First-principles data

[r²SCAN] gold tin antimonide Au3SnSb2 (I4/mmm), (110) surface plane, Au3SnSb2 termination above Au3SnSb2: perpendicular relaxation of the outermost gold atoms away from the slab's central plane = -0.01 Å, perpendicular relaxation of the outermost tin atoms away from the slab's central plane = -0.09 Å, perpendicular relaxation of the outermost antimony atoms away from the slab's central plane = -0.07 Å
[r²SCAN+U] thulium iron oxide TmFeO3 (Pnma), (001) surface plane, 2 O termination above O: perpendicular relaxation of the outermost oxygen atoms away from the slab's central plane = -0.20 Å
[r²SCAN] CaScO5As (C2/c), (100) surface plane, O termination above O and CaScOAs: perpendicular relaxation of the outermost oxygen atoms away from the slab's central plane = -0.02 Å
[r²SCAN] SrGeWO6 (P312), (11-20) surface, ending in half a plane of O over half a plane of O and O: perpendicular relaxation of the outermost oxygen atoms away from the slab's central plane = -0.34 Å
[r²SCAN+rVV10] Ge4Sb2Te7 (R-3m), (0001) surface plane, Te termination above Sb: perpendicular relaxation of the outermost tellurium atoms away from the slab's central plane = 0.01 Å
[r²SCAN] SrAu2Sn2 (P4/nmm), (001) surface, ending in half a plane of Au over Sn: perpendicular relaxation of the outermost gold atoms away from the slab's central plane = -0.63 Å
[r²SCAN] intermetallic Hf2In (I4/mmm), (101) surface plane, Hf termination above In: perpendicular relaxation of the outermost hafnium atoms away from the slab's central plane = -0.20 Å
[r²SCAN+rVV10] Sc2TeS2 (Immm), (001) surface, ending in half a plane of Te over Sc: perpendicular relaxation of the outermost tellurium atoms away from the slab's central plane = -0.10 Å
[r²SCAN] intermetallic DyPd2Ga (Pnma), (001) surface plane, DyGa termination above 2 Pd: perpendicular relaxation of the outermost gallium atoms away from the slab's central plane = 0.06 Å, perpendicular relaxation of the outermost dysprosium atoms away from the slab's central plane = -0.29 Å
[r²SCAN] ErNiSn (Pnma), (101) surface, ending in Er over ErNiSn: perpendicular relaxation of the outermost erbium atoms away from the slab's central plane = -0.18 Å
[r²SCAN+rVV10] lead selenide PbSe (Cmcm), (131) surface plane, PbSe termination above PbSe: perpendicular relaxation of the outermost selenium atoms away from the slab's central plane = 0.02 Å, perpendicular relaxation of the outermost lead atoms away from the slab's central plane = -0.14 Å
[r²SCAN] intermetallic Li2In (Cmcm), (001) surface plane, Li2In termination above Li2In: perpendicular relaxation of the outermost indium atoms away from the slab's central plane = -0.05 Å
[r²SCAN+rVV10] intermetallic Ca2ScHfBi4 (P2/m), (001) surface plane, a half layer of Ca termination above 2 Bi: perpendicular relaxation of the outermost calcium atoms away from the slab's central plane = -0.52 Å
[r²SCAN+rVV10] barium lanthanum silver telluride BaLaAgTe3 (Cmcm), (010) surface plane, Ba termination above 2 Te: perpendicular relaxation of the outermost barium atoms away from the slab's central plane = -0.67 Å
[r²SCAN+U] MnSr2TeO6 (I4/m), (001) surface plane, a half layer of Sr termination above O: perpendicular relaxation of the outermost strontium atoms away from the slab's central plane = -0.43 Å
[r²SCAN] Sc3AsTe (P21/m), (001) surface plane, Sc termination above Te: perpendicular relaxation of the outermost scandium atoms away from the slab's central plane = -0.25 Å
[r²SCAN] calcium hafnium tin nitride Ca2HfSnN4 (P2/m), (31-1) surface plane, N (out of Ca2HfSnN4) termination above Ca2HfSnN3 (out of Ca2HfSnN4) and Ca2HfSnN4: perpendicular relaxation of the outermost nitrogen atoms away from the slab's central plane = -0.95 Å
[r²SCAN] NbNaO2F2 (P21/c), (001) surface plane, O termination above NaF: perpendicular relaxation of the outermost oxygen atoms away from the slab's central plane = 0.07 Å
[r²SCAN] lanarkite-type MoPb2O5, (11-1) surface plane, Pb termination above O: perpendicular relaxation of the outermost lead atoms away from the slab's central plane = -0.20 Å
[r²SCAN] La4Al2O9 (P21/c), (20-1) surface, ending in AlO2 over La4O5: perpendicular relaxation of the outermost oxygen atoms away from the slab's central plane = -0.16 Å, perpendicular relaxation of the outermost aluminum atoms away from the slab's central plane = -0.48 Å
[r²SCAN+rVV10] lanthanum palladium antimonide LaPdSb (P63/mmc), (10-12) surface plane, PdSb termination above 2 La: perpendicular relaxation of the outermost palladium atoms away from the slab's central plane = -0.94 Å, perpendicular relaxation of the outermost antimony atoms away from the slab's central plane = -0.02 Å
[r²SCAN] manganese boride Mn2B3 (Cmcm), (131) surface plane, B termination above B and MnB: perpendicular relaxation of the outermost boron atoms away from the slab's central plane = -0.10 Å
[r²SCAN+rVV10] alpha-HIO3, (001) surface plane, O termination above I: perpendicular relaxation of the outermost oxygen atoms away from the slab's central plane = 0.21 Å
[r²SCAN] zirconium copper silicide Zr2CuSi4 (Cmcm), (010) surface plane, Si termination above Zr: perpendicular relaxation of the outermost silicon atoms away from the slab's central plane = -0.35 Å